DFT results

At the harmonic transition-state theory on rev-vdW-DF2 level, the reaction Al(CH3)3F* → Al(CH3)2F* + CH3* on Al-terminated RuAl(100) (remark: this method missed its lab check on barriers; the saddle has no imaginary mode on a rigid slab) shows a log10 k_fwd (s⁻¹) at 200 °C of 11.4, a log10 k_fwd (s⁻¹) at 300 °C of 11.6, a log10 k_fwd (s⁻¹) at 400 °C of 11.7 and a log10 of the site-normalized backward rate constant in s⁻¹ at unit coverages, 300 °C of 8.7.

According to harmonic transition-state theory on optB88-vdW//rev-vdW-DF2, the surface reaction AlH(acac)(ads) → AlH(ads) + acac(ads) on Al/Ni-terminated NiAl(110) (acac: acetylacetonate) (remark: the same calculation in rev-vdW-DF2 missed its lab check on barriers) has a log10 k_fwd (s⁻¹) at 200 °C of -0.3, a log10 k_fwd (s⁻¹) at 300 °C of 2.1, a log10 k_fwd (s⁻¹) at 400 °C of 3.8 and a log10 of the site-normalized backward rate constant in s⁻¹ at unit coverages, 300 °C of 10.3.

At the rev-vdW-DF2 on r2SCAN+rVV10 geometries level, one Ar atom in silicon (amorphous, hydrogenated, 10 at.% H, cell formula H₁₂Si₁₀₈) (site of lowest insertion energy in one supercell, nearest atom of the unperturbed glass 2.83 Å from its center, tightest contact Ar–Si 2.98 Å) (remark: not checked against measurements; a learned potential made the glass) shows a solution energy (relative to the free gas, negative if bound) of 0.53 eV.

According to ωB97M-V//ωB97X-D3(BJ), ion-pair production in the gas phase (e + Sn(NH₂)₄ → Sn(NH₂)₃⁺ + NH₂⁻ + e) (remark: not checked against measurements; a structure keeps a stray imaginary mode) has a 0 K thermochemical threshold energy of 9.03 eV.

According to ωB97M-V/C-PCM//B3LYP-D4, the aqueous cleavage of the Si-H bond of SiH(SiH3)2-H (a cluster model of silicon) by H3PO4 (3 further explicit waters, etchant at 1 mol/L, direct path with no adduct) (remark: this method missed its lab check) has a Gibbs energy change ΔG for forming the prereaction complex from the separated reactants at 25 °C of 37.5 kJ mol⁻¹, a Gibbs free energy of activation for Si–O bond formation, Si–H bond cleavage and 2 H transfers at 25 °C relative to the separated reactants of 123.8 kJ mol⁻¹ and a Gibbs energy ΔG of the post-reactive complex relative to the reactants at infinite separation (25 °C) of -31.9 kJ mol⁻¹.

According to r2SCAN-D4//ωB97X-D3(BJ), the dissociation of an isolated MoF₅(OH) molecule into MoF₄(OH) and F⁻ upon capture of a free electron (remark: not checked against measurements) has a 0 K thermochemical threshold energy of 0.64 eV.

According to ωB97X-D3(BJ), gaseous WO2H2⁻ (doublet, anion of: dihydridodioxotungsten) has a distance from central W to ligand O of 1.742 Å, a distance from central W to ligand H of 1.757 Å, a H–W–H angle of 90 deg, a smallest H–W–O bond angle of 110 deg, a largest H–W–O bond angle of 111 deg and an O–W–O angle of 121 deg.

According to DFT-r2SCAN, the point defect Ru_{N} in titanium(III) nitride (Fm3̄m) (chemical-potential range limited by precipitation of the pure elements or by vacancies forming spontaneously, without other compounds as competing phases) (remark: not checked against measurements) has an E_sol(Ru), Ti-rich, μ_Ru = E_bulk(Ru) of 5.32 eV and an E_sol(Ru), N-rich, μ_Ru = E_bulk(Ru) of 7.54 eV.